Relaxed structures from a DFT study of the etch step CCl4(g) → CCl3 (on 2 Mo) + Cl (on 2 Mo), where the CCl3 is held only through its Cl, with no bond from its C to the surface (CCl4 breaking its C-Cl bond) on bare β-Mo2N(001)

They can include metastable forms and reference structures, such as a clean host or a free molecule. Learned potentials proposed many of the starting structures, and made any amorphous part.

A slab (64 Mo and 32 N atoms), relaxed in r2SCAN+rVV10 with the first 48 atoms held:
96
Lattice="12.0144 0 0 0 12.0144 0 0 0 25" pbc="T T F"
Mo 3.004 0 6
Mo 9.011 0 6
Mo 0 3.004 6
Mo 6.007 3.004 6
Mo 3.004 6.007 6
Mo 9.011 6.007 6
Mo 0 9.011 6
Mo 6.007 9.011 6
N 4.505 1.502 6.11
N 10.513 1.502 6.11
N 1.502 4.505 6.11
N 7.509 4.505 6.11
N 4.505 7.509 6.11
N 10.513 7.509 6.11
N 1.502 10.513 6.11
N 7.509 10.513 6.11
Mo 0 0 6.221
Mo 6.007 0 6.221
Mo 3.004 3.004 6.221
Mo 9.011 3.004 6.221
Mo 0 6.007 6.221
Mo 6.007 6.007 6.221
Mo 3.004 9.011 6.221
Mo 9.011 9.011 6.221
Mo 1.502 1.502 7.975
Mo 7.509 1.502 7.975
Mo 4.505 4.505 7.975
Mo 10.513 4.505 7.975
Mo 1.502 7.509 7.975
Mo 7.509 7.509 7.975
Mo 4.505 10.513 7.975
Mo 10.513 10.513 7.975
N 3.004 0 8.085
N 9.011 0 8.085
N 0 3.004 8.085
N 6.007 3.004 8.085
N 3.004 6.007 8.085
N 9.011 6.007 8.085
N 0 9.011 8.085
N 6.007 9.011 8.085
Mo 4.505 1.502 8.196
Mo 10.513 1.502 8.196
Mo 1.502 4.505 8.196
Mo 7.509 4.505 8.196
Mo 4.505 7.509 8.196
Mo 10.513 7.509 8.196
Mo 1.502 10.513 8.196
Mo 7.509 10.513 8.196
N 1.501 1.502 10.077
N 7.509 1.502 10.077
N 4.505 4.506 10.077
N 10.513 4.506 10.077
N 1.502 7.509 10.077
N 7.509 7.509 10.077
N 4.505 10.513 10.077
N 10.512 10.513 10.077
Mo 0 0 10.18
Mo 6.008 -0.001 10.18
Mo 3.003 3.004 10.18
Mo 9.012 3.003 10.18
Mo 0.001 6.007 10.18
Mo 6.007 6.007 10.18
Mo 3.004 9.01 10.18
Mo 9.011 9.011 10.18
Mo 3.004 0 10.306
Mo 9.011 0 10.306
Mo 0 3.004 10.306
Mo 6.007 3.003 10.306
Mo 3.003 6.007 10.306
Mo 9.011 6.007 10.306
Mo 0 9.011 10.306
Mo 6.007 9.011 10.306
Mo 4.505 1.503 11.964
Mo 10.512 1.502 11.964
Mo 1.502 4.505 11.965
Mo 7.509 4.505 11.963
Mo 4.505 7.509 11.964
Mo 10.513 7.509 11.964
Mo 1.502 10.513 11.963
Mo 7.509 10.513 11.964
Mo 1.501 1.501 12.067
Mo 7.508 1.502 12.067
Mo 4.507 4.507 12.067
Mo 10.511 4.505 12.067
Mo 1.501 7.51 12.067
Mo 7.509 7.509 12.067
Mo 4.505 10.514 12.067
Mo 10.513 10.512 12.067
N -0.001 0 12.361
N 6.007 0.001 12.361
N 3.003 3.004 12.36
N 9.01 3.003 12.361
N -0.001 6.007 12.359
N 6.007 6.008 12.361
N 3.003 9.011 12.361
N 9.01 9.011 12.361
